C7H3N2NaO6 (space group P3121)
functional: r²SCAN+rVV10
electrons per atom (filled shells, C 2p): 2.5
band centre from the valence band top (filled shells, C 2p): -4.73 eV
electrons per atom (filled shells, O 2p): 4.5
band centre from the valence band top (filled shells, O 2p): -3.07 eV
electrons per atom (filled shells, N 2p): 1.8
band centre from the valence band top (filled shells, N 2p): -7.82 eV

AsCd4Cu7 (space group Pnnm)
functional: r²SCAN
electrons per atom (filled shells, Cu 3d): 9.8
band centre from the Fermi level (filled shells, Cu 3d): -3.19 eV
electrons per atom (filled shells, Cd 4d): 10
band centre from the Fermi level (filled shells, Cd 4d): -9.37 eV
electrons per atom (filled shells, As 4s): 1.8
band centre from the Fermi level (filled shells, As 4s): -11.88 eV